First-principles data

orthorhombic tridymite (O2Si) (space group C2221, orthorhombic), +1.2% (001) biaxial strain
functional: Tersoff (force field)
strain energy: 2.005 meV atom⁻¹
direction-averaged in-plane stress σ_ip (positive for tension): 1.673 GPa

ordered Mg0.2Zn0.8S (space group R3m, rhombohedral), -2.4% strain applied along the [11-20] axis
functional: CHGNet 0.3.0 (machine-learned potential)
strain energy: 2.258 meV atom⁻¹
σ_uniaxial (tensile > 0): -1.348 GPa